DFT results

DFT (PBEsol) gives neutral Ni on the Fe site (NiFe) (next to 4 Co and 8 Ni) in Fe2Co3Ni3 (P4mm, tetragonal) (32-atom supercell) a mean outward shift of the defect site's first shell of neighbours of -0.009 Å and a largest shift of a host atom of 0.025 Å.
DFT (PBE) gives neutral P on the Cl site (PCl) in FePCl (Pmn2_1, orthorhombic) (24-atom supercell) a mean outward shift of the defect site's first shell of neighbours of -0.196 Å and a largest shift of a host atom of 0.373 Å.
DFT (PBE) predicts that a neutral Cl-on-C antisite in BaHfCCl (R3m) (28-atom cell) has a mean outward shift of the defect site's first shell of neighbours of 0.360 Å and a largest shift of a host atom of 0.360 Å.
DFT (PBE) gives a neutral Si-site vacancy (VSi) (site 3 of 4) in ordered Sn0.5Ge0.5Si2N4 (Pm, monoclinic) (28-atom supercell) a mean outward shift of the defect site's first shell of neighbours of -0.388 Å and a largest shift of a host atom of 1.641 Å.
rev-vdW-DF2 predicts that a neutral Te-site vacancy (VTe) (site 3 of 3) in WZrSeTe3 (P3m1, trigonal) (24-atom supercell) has a mean outward shift of the defect site's first shell of neighbours of -0.156 Å and a largest shift of a host atom of 0.190 Å.
r2SCAN meta-GGA predicts that a neutral Nb-site vacancy (v_Nb) (site 2 of 2) in VNb2TaO8 (Cmm2, orthorhombic) (24-atom supercell) has a mean outward shift of the defect site's first shell of neighbours of 0.210 Å and a largest shift of a host atom of 0.400 Å.
DFT (PBEsol) predicts that a neutral Zn-site vacancy (VZn) (6-fold site) in Ti3Zn3N (Fd-3m, cubic) (28-atom supercell) has a mean outward shift of the defect site's first shell of neighbours of -0.137 Å and a largest shift of a host atom of 0.140 Å.
DFT (PBE) predicts that a neutral Ge-site vacancy (VGe) in ordered Sn0.5Ge0.5O2 (Pmn2_1, orthorhombic) (24-atom supercell) has a mean outward shift of the defect site's first shell of neighbours of 0.141 Å and a largest shift of a host atom of 0.336 Å.
r2SCAN meta-GGA gives a neutral Al-site vacancy (VAl) (next to 8 Al, 2 Ti and 2 W) in TiWAl6 (C2/m, monoclinic) (24-atom supercell) a mean outward shift of the defect site's first shell of neighbours of -0.021 Å and a largest shift of a host atom of 0.101 Å.
DFT (PBE) predicts that a neutral Zn-on-Sc antisite (site 1 of 2) in Sc2ZnGeO6 (R3) (40-atom cell) has a mean outward shift of the defect site's first shell of neighbours of 0.003 Å and a largest shift of a host atom of 0.166 Å.
DFT (PBEsol) gives a neutral Si-site vacancy (VSi) (site 3 of 3) in ordered Ge1.5Si1.5N4 (Pm, monoclinic) (28-atom supercell) a mean outward shift of the defect site's first shell of neighbours of 0.086 Å and a largest shift of a host atom of 0.207 Å.
DFT-LDA predicts that a neutral O-site vacancy (VO) in rutile HfO2 (24-atom supercell) has a mean outward shift of the defect site's first shell of neighbours of -0.012 Å and a largest shift of a host atom of 0.041 Å.
rVV10 gives a neutral Se vacancy in WMoSe2Te2 (P-6m2) (24-atom cell) a mean outward shift of the defect site's first shell of neighbours of -0.070 Å and a largest shift of a host atom of 0.079 Å.
r2SCAN+D3(BJ) predicts that a neutral Ga-site vacancy (VGa) in GaNbS2Se2 (Pm, monoclinic) (24-atom supercell) has a mean outward shift of the defect site's first shell of neighbours of -0.172 Å and a largest shift of a host atom of 0.627 Å.
DFT (PBE) gives a neutral N-site vacancy (VN) (next to 2 Cr and 4 Ti) in TiCrN2 (P4/mmm, tetragonal) (32-atom supercell) a mean outward shift of the defect site's first shell of neighbours of 0.073 Å and a largest shift of a host atom of 0.094 Å.
rev-vdW-DF2 gives a neutral Ta vacancy in TaWSSe3 (P3m1) (24-atom cell) a mean outward shift of the defect site's first shell of neighbours of 0.042 Å and a largest shift of a host atom of 0.152 Å.
DFT (PBEsol) gives a neutral C-site vacancy (VC) (site 1 of 6) in C3Si2 (R3m, rhombohedral) (40-atom supercell) a mean outward shift of the defect site's first shell of neighbours of 0.006 Å and a largest shift of a host atom of 0.091 Å.
rVV10 gives neutral Se on the Ge site (SeGe) in GeSc2Se2Te2 (R3m, rhombohedral) (28-atom supercell) a mean outward shift of the defect site's first shell of neighbours of 0.248 Å and a largest shift of a host atom of 0.272 Å.
DFT (PBEsol) predicts that neutral W on the Ag site (WAg) (site 1 of 2) in Ag2GeWSe6 (R3, rhombohedral) (30-atom supercell) has a mean outward shift of the defect site's first shell of neighbours of -0.216 Å and a largest shift of a host atom of 0.322 Å.
DFT (PBEsol) gives a neutral Zr-site vacancy (VZr) in Hf3ZrCN3 (Pmm2, orthorhombic) (32-atom supercell) a mean outward shift of the defect site's first shell of neighbours of 0.048 Å and a largest shift of a host atom of 0.069 Å.
r2SCAN meta-GGA predicts that a neutral O-site vacancy (VO) (site 3 of 5) in ordered KTa0.5Nb0.5O3 (Amm2, orthorhombic) (30-atom supercell) has a mean outward shift of the defect site's first shell of neighbours of 0.082 Å and a largest shift of a host atom of 0.154 Å.
DFT (PBEsol) predicts that neutral Si on the Zr site (SiZr) in zircon (ZrSiO4) (36-atom supercell) has a mean outward shift of the defect site's first shell of neighbours of -0.005 Å and a largest shift of a host atom of 0.347 Å.
DFT (PBEsol) gives a neutral Pt vacancy in La2PtZnGe2 (P-6m2) (24-atom cell) a mean outward shift of the defect site's first shell of neighbours of -0.015 Å and a largest shift of a host atom of 0.025 Å.
DFT (PBEsol) predicts that a neutral Al vacancy (site 3 of 3) in Ga4Al3Sb7 (Cm) (42-atom cell) has a mean outward shift of the defect site's first shell of neighbours of -0.340 Å and a largest shift of a host atom of 0.400 Å.
DFT (PBE) predicts that a neutral O-site vacancy (VO) (next to 1 Ga and 2 Sc) in ScGa2AlO6 (Cm, monoclinic) (30-atom supercell) has a mean outward shift of the defect site's first shell of neighbours of -0.186 Å and a largest shift of a host atom of 1.093 Å.
PBE+D3(BJ) gives a neutral S vacancy (site 2 of 4) in Mo3ReS8 (Pmm2) (24-atom cell) a mean outward shift of the defect site's first shell of neighbours of 0.050 Å and a largest shift of a host atom of 0.151 Å.
r2SCAN meta-GGA gives neutral Te on the S site (TeS) in Sn3STe2 (P-3m1, trigonal) (24-atom supercell) a mean outward shift of the defect site's first shell of neighbours of 0.139 Å and a largest shift of a host atom of 0.139 Å.
DFT (PBE) gives neutral P on the Al site (PAl) (site 2 of 5) in ordered AlP0.8As0.2 (R3m, rhombohedral) (70-atom supercell) a mean outward shift of the defect site's first shell of neighbours of 0.060 Å and a largest shift of a host atom of 0.190 Å.
DFT (PBE) predicts that a neutral Cl vacancy (site 2 of 4) in Rb4FeSbCl12 (P4/mmm) (36-atom cell) has a mean outward shift of the defect site's first shell of neighbours of -0.141 Å and a largest shift of a host atom of 0.637 Å.
DFT (PBE) gives a neutral O-site vacancy (VO) (site 4 of 8) in ordered Hf0.25Zr0.5Ti0.25O2 (Pm, monoclinic) (24-atom supercell) a mean outward shift of the defect site's first shell of neighbours of 0.031 Å and a largest shift of a host atom of 0.136 Å.
PBE+D3(BJ) predicts that a neutral W-site vacancy (VW) in ordered W0.5Mo0.5S1.5Se0.5 (P3m1, trigonal) (24-atom supercell) has a mean outward shift of the defect site's first shell of neighbours of 0.011 Å and a largest shift of a host atom of 0.084 Å.
DFT (PBEsol) gives a neutral Mg-on-Pb antisite in MgPbO2 (P4/nmm) (32-atom cell) a mean outward shift of the defect site's first shell of neighbours of -0.011 Å and a largest shift of a host atom of 0.095 Å.